| crystal | symmetry | theory | remark | mh* (harmonic average over directions) [m₀] |
|---|---|---|---|---|
| Cs2CuGaCl6 | P-3m1, trigonal | DFT-LDA | doubtful | 6.668 |
| SrSc2ZrO6 | P21/c, monoclinic | DFT (PBE) | - | 2.477 |